{"formula": "AlH2(acetylacetonato) adsorbate on Al/Ru-terminated RuAl(110)", "case": "acac: acetylacetonate", "xc": "detailed balance with unit sticking on r2SCAN+rVV10//rev-vdW-DF2", "remark": "the same calculation in rev-vdW-DF2 missed its lab check on binding energies; the slab's lower magnetic state isn't used", "log10 of the thermal desorption rate constant k_des in s⁻¹ at 200 °C": -26.7, "log10 of the thermal desorption rate constant k_des in s⁻¹ at 300 °C": -19.0, "log10 of the thermal desorption rate constant k_des in s⁻¹ at 400 °C": -13.6}
{"formula": "CH2CCHNH2 adsorbed on Al/Cu-terminated θ-CuAl2(101)", "xc": "detailed balance with unit sticking on r2SCAN+rVV10//rev-vdW-DF2", "remark": "the same calculation in rev-vdW-DF2 missed its lab check on binding energies", "log10 of the thermal desorption rate constant k_des in s⁻¹ at 200 °C": -8.5, "log10 of the thermal desorption rate constant k_des in s⁻¹ at 300 °C": -3.7, "log10 of the thermal desorption rate constant k_des in s⁻¹ at 400 °C": -0.3}
{"formula": "AlH2(N(CH3)2) adsorbed on Al/Cu-terminated η2-CuAl(001) (axes b < c < a)", "xc": "detailed balance with unit sticking on RPBE//rev-vdW-DF2", "remark": "the same calculation in rev-vdW-DF2 missed its lab check on binding energies", "log10 of the thermal desorption rate constant k_des in s⁻¹ at 200 °C": 2.1, "log10 of the thermal desorption rate constant k_des in s⁻¹ at 300 °C": 4.8, "log10 of the thermal desorption rate constant k_des in s⁻¹ at 400 °C": 6.8}
{"formula": "CH3Br adsorbed on Si-terminated HfSi(210) (axes b < c < a)", "xc": "detailed balance with unit sticking on optB88-vdW//rev-vdW-DF2", "remark": "the same calculation in rev-vdW-DF2 missed its lab check on binding energies", "log10 of the thermal desorption rate constant k_des in s⁻¹ at 200 °C": 6.2, "log10 of the thermal desorption rate constant k_des in s⁻¹ at 300 °C": 7.7, "log10 of the thermal desorption rate constant k_des in s⁻¹ at 400 °C": 8.7}